{"formula": "α-cristobalite SiO2(101) with 4.9 single silanols per nm²", "case": "band of the C-C stretch of CH bonded to two C and Hf (the lower in wavenumber of 2 such; 2 modes per cell) at the reacting site after the step O-H* + HfCp2Me2 → O-Hf(C5H5)2Me* + CH4, 1.6 nm² cell", "xc": "rev-vdW-DF2", "remark": "not checked against measurements; the product may have lower forms", "per-cell infrared absorption intensity for light polarized normal to the surface [km/mol]": 0.9}